1. EuHfS3 (Pnma): PBE+U V/N 23 A^3/atom
2. HfTa3C2O2 (P3m1): r2SCAN+rVV10 computed bandgap energy 0.0 eV
3. ordered Mo0.625W0.375 (Im-3m): BLYP (remark: doubtful: it includes the strain energy of another functional's geometry) formation enthalpy 0.0 eV atom⁻¹
4. Ni3In2PBr (R3m): PET-OMat-S (machine-learned potential) G_VRH 32.90 GPa, Young's modulus (Voigt–Reuss–Hill average) 85.13 GPa, single-crystal elastic constant C11 110.8 GPa, single-crystal elastic constant C12 48.40 GPa, single-crystal elastic constant C13 45.54 GPa, single-crystal elastic constant C33 118.7 GPa
5. LiPd4CuAl2 (R-3m), at the lattice parameters of LiPd4AgAl2: DFT (PBEsol) electronic density of states near the Fermi level (within about 0.2 eV) 0.425 states/eV per atom
6. NiCuIn3 (P3m1), -0.5% strain applied along the [1-100] axis: PET-OMat-S (machine-learned potential) V/N 19 A^3/atom
7. Ba2TiSnO6 (P4/mmm), +3% biaxial strain in the (110) plane: DFT (PBEsol) average in-plane stress (tensile positive) 8.328 GPa
8. germanium monosulfide (GeS), two-dimensional (2D) nanosheet: MACE-MPA-0 (machine-learned potential) (remark: without LO-TO splitting) highest Γ-point phonon frequency 303 cm^-1